the reaction MoI4(g) + 4 SiH(CH3)3(g) → Mo(s) + 4 SiI(CH3)3(g) + 2 H2(g); CCSD(T) with measured sublimation enthalpies; ΔHr at 298 K -3.55 eV
reaction Rh(EtCp)(CO)2(g) + 2 N2O(g) → Rh(s) + cyclo[C(CHCH3)CHCHCHCH](g) + 2 CO2(g) + 1/2 H2(g) + 2 N2(g); ωB97M(2) with measured sublimation enthalpies (remark: the same calculation in ωB97M-V missed its lab check); ΔHr at 298 K -5.38 eV
reaction Ir(C2H4)2Cp(g) + 37/2 O3(g) → Ir(s) + C2H4(g) + 7 CO2(g) + 37/2 O2(g) + 9/2 H2O(g); ωB97M-V with measured sublimation enthalpies (remark: this method missed its lab check); ΔHr at 298 K -75.82 eV
the reaction RuCp2(g) + CH3CH2OH(g) → Ru(s) + 2 CpH(g) + CH3CHO(g); ωB97M-V with measured sublimation enthalpies (remark: this method missed its lab check); ΔHr at 298 K 0.87 eV
reaction Ni(iPr-dad)2(g) + 2 SiH4(g) → NiSi2(s) + iPr-dad(g) + CH3CHCH2(g) + CH2CCH2(g) + 2 HCN(g) + 6 H2(g), iPr-dad: 1,4-diisopropyl-1,4-diazabutadiene; ωB97M-V with measured sublimation enthalpies and rev-vdW-DF2's formation energy of the solid (remark: this method missed its lab check); ΔHr at 298 K 3.61 eV
reaction 3 Al(CH3CH(CH2)CH3)3(g) + Ir(CH2CHCH2)(CO)3(g) → IrAl3(s) + 9 CH3C(CH2)CH3(g) + 3/2 C2H2(g) + 3 CO(g) + 11/2 H2(g); CCSD(T) with measured sublimation enthalpies and rev-vdW-DF2's formation energy of the solid; ΔHr at 298 K 7.22 eV
reaction 7 Al(CH3)3(g) + TiF4(g) → Al3Ti(s) + 4 AlF(g) + 21 CH3(g); ωB97M-V with measured sublimation enthalpies and rev-vdW-DF2's formation energy of the solid (remark: this method missed its lab check); ΔHr at 298 K 40.33 eV
reaction Co(iPr-dad)2(g) + 1/3 Si3H8(g) → CoSi(s) + 2 CH3CH(CH3)NCCHNC(CH3)CH3(g) + 10/3 H2(g), iPr-dad: 1,4-diisopropyl-1,4-diazabutadiene; ωB97M-V with measured sublimation enthalpies and rev-vdW-DF2's formation energy of the solid (remark: this method missed its lab check); ΔHr at 298 K 2.07 eV
the reaction Co(acac)3(g) + 2/3 Si3H8(g) → CoSi2(s) + 2 CH3CCH(g) + 3 CH2CO(g) + 3 CO(g) + 37/6 H2(g), acac: acetylacetonate; ωB97M(2) with measured sublimation enthalpies and rev-vdW-DF2's formation energy of the solid (remark: the same calculation in ωB97M-V missed its lab check); ΔHr at 298 K 9.67 eV
the reaction Ru(tmm)(CO)3(g) + 4 SiHCl3(g) → RuSi(s) + 3 SiCl4(g) + 2 C2H2(g) + 3 CO(g) + 3 H2(g), tmm: trimethylenemethane; ωB97M(2) with measured sublimation enthalpies and rev-vdW-DF2's formation energy of the solid (remark: the same calculation in ωB97M-V missed its lab check); ΔHr at 298 K 4.65 eV